Calculated properties

| crystal | symmetry | case | functional | remark | formation energy E_f [eV] |
|---|---|---|---|---|---|
| orthorhombic Ge2Si2VW | Amm2 | neutral antisite silicon on the tungsten sublattice, pure-element reservoirs, 36-atom supercell | PBE | - | 3.44 |
| orthorhombic ordered Sn0.125Ge0.875 | Amm2 | neutral germanium-site vacancy (site 3 of 5), in the tin-rich limit, using a cell of 32 atoms | r2SCAN | - | 1.63 |
| columbite O2Ti | - | neutral oxygen-site vacancy, in the oxygen-rich limit, using a cell of 24 atoms | PBEsol | - | 5.50 |
| Zr4CN | Cmmm | neutral N-on-C antisite, 24-atom cell, from the pure elements | PBE | doubtful: it includes the strain energy of another functional's geometry | -2.28 |
| cubic palladium selenide (PdSe2) | Pa-3 | neutral selenium self-interstitial, in the palladium-rich limit, using a cell of 24 atoms | PET-OMAD-S (machine-learned potential) | - | 3.20 |
| SnPtS2Se2 | P3m1 | neutral Sn interstitial, 24-atom cell, from the pure elements | LDA | doubtful: it includes the strain energy of another functional's geometry | -0.05 |
| LiPtAl2 | Fm-3m | neutral Al-on-Li antisite, 32-atom cell, from the pure elements | revTPSS | doubtful: it includes the strain energy of another functional's geometry | 1.68 |
| trigonal tantalum tin selenide (TaSnSe4) | P-3m1 | neutral antisite selenium on the tin sublattice, pure-element reservoirs, 24-atom supercell | optB88-vdW | doubtful: it includes the strain energy of another functional's geometry | 1.01 |
| tungsten sulfide (WS2) | - | neutral antisite sulfur on the tungsten sublattice in a sheet, in the sulfur-rich limit, using a cell of 36 atoms | PBEsol | - | 3.24 |
| tetragonal LaOPZn | P4/nmm | neutral phosphorus-site vacancy, 32-atom supercell, -2.4% in-plane biaxial strain, (001)-oriented in the ordered crystal's frame, pure-element reservoirs | MACE-MPA-0+D3(BJ) (machine-learned potential) | - | 2.20 |
| FeB-type HfSi | - | neutral silicon self-interstitial, in the hafnium-rich limit, using a cell of 32 atoms | PBEsol | - | 6.13 |
| trigonal ordered Ge1.5Si1.5C | P3m1 | neutral germanium-site vacancy (next to 1 C), pure-element reservoirs, 32-atom supercell | LDA | doubtful: it includes the strain energy of another functional's geometry | -0.16 |